Simulation summary

O_i near the SiO$_2$/Al$_{0.25}$Ga$_{0.75}$N interfaces (polar faces of Al$_{0.25}$Ga$_{0.75}$N), 2.4 Å into the Al0.25Ga0.75N from interface 2, the N face, (000-1), of Al0.25Ga0.75N against SiO2, bonded to 2 Al + 2 Ga at charge +2, bonded to 2 Al + 1 Ga at charge -2; HSE (remark: one site in one model); net spin magnetic moment in charge state -2 0.00 μ_B; shortest bond length of the O atom, to Ga, charge state -2 1.818 Å; Q(O) from IAO analysis, charge state -2 -0.87 e
H interstitial in amorphous In-Ga-Zn-O (In:Ga:Zn = 2:1:1), 171-atom sample no. 8, Fermi level at the conduction band minimum, against ½H2; r²SCAN (remark: a learned potential made the glass; the activation energy is too high, to judge by measurements); sum of the lowest formation energy and the long-range migration barrier, charge +1 -0.10 eV
gaseous MoCl4(PMe3)2, name: tetrachlorobis(trimethylphosphine)molybdenum; G0W0@ωB97X-D3(BJ)//ωB97X-D3(BJ) (remark: not checked against measurements); IE of occupied level 1, numbered from the top with degenerate levels merged 8.1 eV; IE of occupied level 2, numbered from the top with degenerate levels merged 8.8 eV; IE of occupied level 3, numbered from the top with degenerate levels merged 9.6 eV; IE of occupied level 4, numbered from the top with degenerate levels merged 10.2 eV; IE of occupied level 5, numbered from the top with degenerate levels merged 10.6 eV; IE of occupied level 6, numbered from the top with degenerate levels merged 10.9 eV
ZB indium phosphide, substitutional Ta impurity at the In site (Ta$_{\mathrm{In}}$), in its lowest form at each charge; HSE; (+/0) charge transition level above the VBM 0.94 eV; shift per unit pressure of the (+1/0) defect level measured from the valence band edge, E$_T$ − E$_V$ -9 meV/GPa; shift per unit pressure of the (+1/0) trap depth measured from the conduction band edge, E$_C$ − E$_T$ 97 meV/GPa
gas-phase addition reaction between W((CH$_3$)$_3$CN)2(N(CH$_3$)$_2$)2 and H$_2$O that gives W((CH$_3$)$_3$CNH)((CH$_3$)$_3$CN)(N(CH$_3$)$_2$)2(OH); ωB97X-D3(BJ); reaction entropy ΔS$_r$ (298 K, 1 bar) -172.8 J/(mol K); ZPE correction to ΔH$_{rxn}$ 16.5 kJ/mol
isolated Hf⁰–Tl⁰ atom pair, lowest electronic state found, spin-unrestricted; scalar-relativistic r2SCAN; 2M_S at R = 1 Å 3; 2M_S at R = 1.1 Å 5; 2M_S at R = 1.2 Å 5; 2M_S at R = 1.3 Å 5; 2M_S at R = 1.4 Å 5; 2M_S at R = 1.5 Å 5
Si-N cleavage reaction in silicon nitride wet etching by aqueous H$_2$PO$_4$⁻ (model cluster Si(NHSiH$_3$)$_2$(NH$_2$)-NH$_2$), 3 further explicit waters, etchant at 1 mol/L, associative path; r2SCAN-D4/SMD//B3LYP-D4 (remark: this method missed its lab check; the change with temperature is unreliable; ωB97M-V's Si-N barriers are far below those from measured etch rates); log10 of the reaction rate per bond in 1/s from the Eyring equation at 80 °C with 1 M etchant 6.7; log10 of the reaction rate per bond in 1/s from the Eyring equation at 160 °C with 1 M etchant 6.1
α-cristobalite SiO2(101) with 4.9 single silanols per nm², reaction O-Ni(acac)* + H2O → O-Ni(OH)* + Hacac (co-reactant's ligand exchange; following O-H* + Ni(acac)2 → O-Ni(acac)* + Hacac; the grafted Ni is bonded to one O and one OH of the surface), 1.63 nm² cell; RPBE//r2SCAN+rVV10 (remark: r2SCAN+rVV10 missed its lab check on barriers; its electronic state is in doubt; the saddle may be that of another motion); reverse barrier height with respect to the products in their adsorbed state 0.55 eV
otherwise H-terminated Si(110), band of the Si-H stretch of SiH bonded to three Si (2 modes per cell) at the reacting site after the step SiH2Cl2(g) → SiH2Cl* + Cl* (at two bonded surface atoms (bare Si and bare Ge)), 1.3 nm² cell; r2SCAN+rVV10 (remark: not checked against measurements; the product may have lower forms); IR intensity per cell with the field normal to the surface 11 km/mol
an Al vacancy near the interface of Al2O3 on Al0.25Ga0.75N(0001), 3.4 Å into the Al0.25Ga0.75N from interface 1, the Ga face, (0001), of Al0.25Ga0.75N against Al2O3, at a site bonded to 4 N; HSE (remark: one site in one model; a metastable level; the defect moves or rebonds away from this site; a broken-symmetry spin state; this method missed its lab check; includes rebonding); vertical charge transition level above the Al$_{0.25}$Ga$_{0.75}$N VBM (charge +2 → +1) 2.72 eV; reorganisation energy released in charge state +1 after vertical charge transition from +2 1.98 eV; mass-weighted structural difference between the equilibrium geometries in charge states +2 and +1 10.9 amu^½ Å
AlSb (aluminum antimonide) in #216, recoil event initiated on the aluminum sublattice, bonded to 4 Sb, 144-atom cell at 0 K, kicked along [-1 1 0.2], 43° from pointing at a bonded neighbour, on a line that passes 0.6 Å from the Al atom 4.3 Å ahead, one trajectory after a recoil of 9.95 eV; r2SCAN molecular dynamics; E$_{kin}$ of the PKA at 3.98 fs 9.53 eV; E$_{kin}$ of the PKA at 5.35 fs 9.22 eV; E$_{kin}$ of the PKA at 8.15 fs 8.36 eV; E$_{kin}$ of the PKA at 11.1 fs 7.34 eV; E$_{kin}$ of the PKA at 15.92 fs 6.18 eV; E$_{kin}$ of the PKA at 24.42 fs 6.24 eV
transition state of the gas-phase ligand exchange Sc(Me-amd)Cp2 + SiH3N(CH3)2 → Sc(N(CH3)2)Cp2 + SiH3N(C(CH3)(NCH3))(CH3), singlet path, step 2 of 2; Me-amd: N,N'-dimethylacetamidinate; ωB97X-D3(BJ); modulus of the imaginary frequency ω‡ 83 1/cm; Σq_Hirshfeld (atoms of reactant 1) 0.14 e
an O vacancy in amorphous In2O3, 180-atom sample no. 2; HSE06 (relaxed in HSE06) + transition-state theory with r2SCAN prefactors (remark: a learned potential made the glass; not checked against measurements; corrected for the glass's own relaxation); activation energy of diffusion for the defect in the +2 charge state, 100–400 °C 1.30 eV; log10 of the frequency factor D$_0$ for diffusion in cm²/s, charge +2, 100–400 °C -0.6
diamond (carbon), vanadium at a substitutional site, net spin 0 μB at charge +1 and 1 μB at charge 0; DD-r2SCAN (remark: such values missed their lab check); Franck–Condon relaxation energy in charge state +1 after a vertical transition from charge state 0 0.31 eV; Huang–Rhys factor S for relaxation in charge state +1 from the geometry of charge state 0 6.8; ħΩ (charge +1, +1/0 configuration coordinate) 45 meV; Franck–Condon relaxation energy in charge state 0 after a vertical transition from charge state +1 0.80 eV; Huang–Rhys factor S for relaxation in charge state 0 from the geometry of charge state +1 24; ħΩ (charge 0, +1/0 configuration coordinate) 34 meV
diffusion of the Al self-interstitial along the coincidence interface of RuAl(110) with Ta-terminated WC-type TaN(0001), matched at 6:10 surface cells, rotated by 24.7°, TaN strained by 1.6% and -0.5%; r²SCAN (remark: this method missed its lab check; an idealized interface; the defect's lowest form includes an antisite, and might come apart; a path might leave an antisite behind); migration barrier in the easiest direction minus the bulk's, plus the segregation energy -0.37 eV
Ti(0001) at a terrace loading of 3.4 F/nm², etch step *TiF + *F → TiF2(g) (the Ti is an adatom, and takes F from the terrace), 1.19 nm² cell; rev-vdW-DF2//r2SCAN+rVV10 (remark: not checked against measurements; its electronic state is in doubt; r2SCAN+rVV10's magnetism here may be an artefact; the open-shell product is less sure); reaction energy including product desorption 4.40 eV; E$_{des}$ of the gaseous product 4.21 eV; negative of the adsorption energy of the gaseous product in its most stable adsorbed form found 4.34 eV
Ru(dmpd)2 adsorbed on Ru(0001) precovered with 7.5 CO per nm², 1.59 nm² cell, dmpd: 2,4-dimethylpentadienyl; rev-vdW-DF2; nearest surface Ru distance from adsorbate C 2.23 Å; longest Ru-C bond length in the adsorbate 2.44 Å; d$_{max}$(C-C) within the adsorbate 1.51 Å
reaction 1/2 [CoCl2]2(g) + 5/2 SiH4(g) → CoSi2(s) + 1/2 SiCl4(g) + 5 H2(g); ωB97M-V with measured sublimation enthalpies and rev-vdW-DF2's formation energy of the solid (remark: this method missed its lab check); 298 K reaction enthalpy -3.58 eV
Hf$_{0.5}$Zr$_{0.5}$O$_2$:Pr (Pca2₁, 12.5% cation-site substitution, 3.12% of O sites vacant for charge balance), stress-free, one quasi-random Hf14Zr14Pr4O62 cell, single domain, axis 1 the long one and 3 along the polarization as counted from fluorite; r2SCAN+rVV10 (remark: not checked against measurements); elastic tensor component C$_{11}$ 313 GPa; elastic tensor component C$_{22}$ 357 GPa; elastic tensor component C$_{33}$ 359 GPa; elastic tensor component C$_{23}$ 129 GPa; elastic tensor component C$_{13}$ 113 GPa; elastic tensor component C$_{12}$ 140 GPa
(0001) face of bare cobalt, ordered monolayer of the alcohol C12H26O (R-OH → RO* + ½ H2, R = dodecyl), 4.76 molecules per nm², 1 per cell; rev-vdW-DF2; number of tail bonds in the gauche conformation 0 per cell; average number of bonds to the surface 3 per molecule; average O–Co bond length (molecule–surface) 1.99 Å
hydroxylated monoclinic HfO2(001), with 7.6 bridging OH per nm², recoil ejection of H from the surface, kick along the outward normal to the H atom, which has 1 H-O bond to the surface and is outermost, 1.06 nm² cell at 0 K; r2SCAN+rVV10 on r2SCAN geometries (remark: not checked against measurements); energy to remove a neutral H atom to infinity without relaxation 5.15 eV
amorphous In-Ga-Zn oxide (In:Ga:Zn = 3:2:1), In atom (bonded to 6 O at 2.07 to 2.46 Å), defect-free, quenched sample 3; HSE06 on r2SCAN geometries (remark: such values missed their lab check, which had only other elements; a learned potential made the glass); indium-115 quadrupolar coupling C_Q 306 MHz
clean (111) surface of iridium, Ta atom (in C8H24N4Ta; bonded to 4 N, and to 2 Ir of the surface) of the adsorbed product of the step Ta(NMe2)5 → Ta(NMe2)4* + NMe2*, coverage 0.98 per nm²; RPBE ΔSCF on r2SCAN+rVV10 geometries (remark: not checked against measurements; the product may have lower forms; less sure for a transition metal in a compound); core-level Ta 4f7/2 binding-energy shift (relative to Ta bonded to 5 N in gaseous Ta(NMe2)5, after adding the adsorbate-free surface's work function) 0.28 eV
amorphous InGaZnO_x (In/Ga/Zn molar ratio 2/1/2), nearest metal to an H on metal at an O vacancy holding one H (charge -1; with two electrons trapped on metals); LAK ΔSCF on r2SCAN geometries (remark: not checked against measurements; a learned potential made the glass; without the cell's charged background, about 0.2 eV higher per unit of positive charge; most sites may ionize in a larger cell; some sites include a lasting rearrangement of the glass; most sites are probably less stable than at charge +1); avg. ΔBE(Ga 2p) (7 Ga sites, vs. mean Ga BE of the defect-free film) 0.01 eV; minimum Ga 2p core-level binding-energy shift over 7 Ga sites (relative to the Ga mean in the defect-free film) -0.30 eV; highest gallium 2p binding-energy shift among the 7 sites occupied by gallium, with that element's mean in the defect-free film taken as zero 0.26 eV; mean core-level binding-energy shift ΔE$_B$ of Ga 2p (4 sites bonded to 3 O and 1 H, zero at the Ga average of the defect-free film) 0.02 eV; mean core-level binding-energy shift ΔE$_B$ of Ga 2p (3 sites bonded to 4 O and 1 H, zero at the Ga average of the defect-free film) 0.01 eV
amorphous InGaZnO_x (In/Ga/Zn molar ratio 4/2/3), O atom (bonded to 3 In and 1 Zn; 3.10 Å from the defect) at an O vacancy with one H 3.7 Å away (charge -1; as H on metal; the missing O was bonded to 1 In, 1 Ga and 2 Zn; the metals nearest to the vacant site are Zn at 1.6 Å, In at 2.0 Å, In at 2.2 Å, Zn at 2.3 Å and Ga at 3.0 Å); r²SCAN (remark: not checked against measurements; a learned potential made the glass; it may ionize in a larger cell; metals trap two of the electrons, and in HSE06 such forms are almost never as stable as charge +1; without the cell's charged background, about 0.2 eV higher per unit of positive charge; with the core hole its sign may differ); O 1s binding energy shift in the initial-state approximation, relative to the O mean in the pristine film -0.04 eV; initial-state chemical shift of the O 1s XPS binding energy from the same atom's defect-free value -0.19 eV
α-Al2O3 in R-3c, Ge on Al's site next to Hf on Al's site, charge +1, spin 1/2, about C3 symmetry, nucleus: Al with 6 O at 1.83 to 1.98 Å, 3.4 Å from the atom with the most spin, mean of 3 alike; DD-PBE0 on HSE06 geometries (remark: this charge is never the stable one; the isotropic part lacks core polarization); a$_{iso}$(²⁷Al) 4.59 MHz; ²⁷Al anisotropic hyperfine constant b (A∥ = a + 2b) 0.69 MHz
second intermediate in the aqueous cleavage of the Si-N bond of Si(NHSiH3)F2-NHSiH3 (a cluster model of silicon nitride) by HF2⁻ with NH4⁺, 3 further explicit waters, etchant at 1 mol/L, its parts already together, associative path; at this point: adduct; B3LYP-D4/C-PCM; Si-N bond distance (bond to the leaving group) 1.707 Å
Ge atom occupying an Mo site in amorphous MoN, mean over sites; r²SCAN (remark: a learned potential made the glass); Bader charge of Ge 1.17 e; atomic volume of Ge from Bader analysis 11.2 Å^3; Ge magnetic moment 0 μ_B; shortest Ge–X distance (X = any atom) 1.91 Å
H$_2$* + F* → HF* + H* on Mo(321) (10.8 F/nm² precoverage), 1.11 nm² cell; RPBE//rev-vdW-DF2 (remark: not checked against measurements); reaction energy relative to isolated adsorbed species, without coadsorbate interactions 0.10 eV
SiC (silicon carbide) in #186, interstitial nitrogen at the basal 90° Shockley partial with an silicon core, 4H polytype, Burgers vector 1/3⟨1-100⟩, line along ⟨11-20⟩, glide plane (0001), core structure: glide set, with the single-period reconstruction, one defect per 12.3 Å of line; HSE06 on r2SCAN geometries (remark: not checked against measurements); ε(0/-1) − E$_{VBM}$ in the bulk 1.99 eV
Ge(001) surface with a 2×1 surface unit cell and H termination, neutral S atom on Ge's site, 1.28 nm² cell; RPBE//r2SCAN+rVV10 (remark: r2SCAN+rVV10 missed its lab check; includes a rearrangement of the surface); segregation energy to the first (top) atomic layer from the 9th (negative = energetically favored) -1.00 eV; ΔE$_{seg}$ (L9 → L3, trough site between dimer rows), <0 favourable -0.20 eV; segregation energy from the ninth to the third atomic layer (under a dimer row), negative if favourable -0.73 eV
hydroxylated (001) surface of monoclinic ZrO$_2$ with 7.5 bridging OH groups per nm², Al atom (in AlCl2; bonded to 2 Cl, and to 3 O of the surface) of the adsorbed product of the step O-H* + AlCl3 → O-AlCl2* + HCl, coverage 0.93 per nm²; HSE06 ΔSCF on r2SCAN+rVV10 geometries (remark: its lab check passed, but had no case like this; its calibration, in a metal, may not carry over; the product may have lower forms); binding energy E$_b$ of the aluminum 2p3/2 level with respect to the vacuum level of the surface without adsorbates (calibrated to one measured line) 79.16 eV